DFT results

According to PBE+D3(BJ), ReSSe (space group P$\bar{6}$m2, hexagonal) (remark: doubtful) has a c lattice constant of 24.89 Å.
At the PET-OMAD-S (machine-learned potential) level, AgBr (space group Fm-3m) (on the lattice of AgCl) shows a bulk modulus B of 92 GPa. When unstrained AgBr (phase not stated) is measured, the bulk modulus is 40.8 GPa (293 K, cubic, from single-crystal elastic constants).
According to rSCAN, As (space group Pm-3m) has a DOS near E$_{F}$ (about ±0.2 eV) of 0.401 states/eV per atom and an average electron speed at the Fermi level of 16.34 10⁵ m/s.
At the PBEsol level, K$_{4}$PtNi (space group R$\bar{3}$m, rhombohedral) shows a mean atomic volume of 35.9 Å3/atom.
At the PBE+D3 level, Ge$_{3}$N$_{4}$ (space group Fd$\bar{3}$m, cubic) (with the lattice vectors of Si$_{3}$N$_{4}$) shows a calculated bandgap of 2.79 eV.
According to PBE, Fe$_{3}$PbSn (space group R$\bar{3}$m, rhombohedral) (applied [0001]–[1$\bar{1}$00] shear of +5.4%) has a net spin moment of 1.28 μB/atom.
At the PW91 level, Mn$_{2}$O$_{3}$ (space group Cmcm, orthorhombic) (remark: doubtful: it includes the strain energy of another functional's geometry) shows an enthalpy of formation of -1.49 eV per atom. In experiments on Mn2O3 (cubic, Ia-3), the formation enthalpy is -958 kJ/mol (298 K).
According to B3LYP, Tl$_{3}$PBr$_{6}$ (space group Fm$\bar{3}$m, cubic) (with the lattice vectors of Cs$_{3}$PBr$_{6}$) has a calculated bandgap of 2.50 eV.
At the SevenNet-0+D3(BJ) (machine-learned potential) level, HfPtS4 (space group P2/m) shows a lowest ω$_{opt}$(Γ) (< 0 if imaginary) of 42.46 1/cm.
According to SevenNet-l3i5 (machine-learned potential), LaRe$_{2}$SiC (space group Cmcm, orthorhombic) has an isotropic shear modulus μ (Hill approximation) of 48.89 GPa, a Young's modulus (Voigt–Reuss–Hill average) of 135.7 GPa, a Poisson's ratio from the Hill-averaged bulk and shear moduli of 0.387, a v$_{L}$ (polycrystal) of 4.908 km/s, a shear sound speed (polycrystalline) of 2.104 km/s and a Debye temperature from elastic constants of 277.6 K.
According to PET-OMAD-S+D3(BJ) (machine-learned potential), BaK$_{2}$S$_{2}$ (space group P$\bar{3}$m1, trigonal) has a single-crystal elastic constant C44 of 17.07 GPa, a Poisson's ratio from the Hill-averaged bulk and shear moduli of 0.317, a v$_{L}$ (polycrystal) of 3.980 km/s, a shear sound speed (polycrystalline) of 2.060 km/s and a Debye temperature from elastic constants of 220.5 K.
According to PBE, LuScAl$_{2}$O$_{6}$ (space group P4/mmm, tetragonal) has a mean atomic volume of 9.8 Å3/atom.